First-principles data

Formula & Space group & Theory & Result \\
\hline
C$_8$H$_{24}$MnN$_2$Se$_{10}$Sn$_4$ & I$\bar{4}$, tetragonal & r2SCAN+rVV10 & electron occupation of the 4p subshell per selenium atom 4.6; DOS-weighted average of E − E$_{VBM}$ over occupied Se 4p states -2.27 eV \\
(N$_2$H$_5$)(N$_5$) & P2$_1$/c, monoclinic & r2SCAN+rVV10 & electron occupation of the 2p subshell per nitrogen atom 3.4; DOS-weighted average of E − E$_{VBM}$ over occupied N 2p states -3.85 eV; electron occupation of the 1s subshell per hydrogen atom 0.5; DOS-weighted average of E − E$_{VBM}$ over occupied H 1s states -6.26 eV \\